First-principles data

At the r2SCAN level, AuCu4La2Si3 [P-4m2, #115] shows a real part of the dielectric constant at a wavelength of 633 nm of -2.1 and an imaginary part of the dielectric function at 633 nm of 15.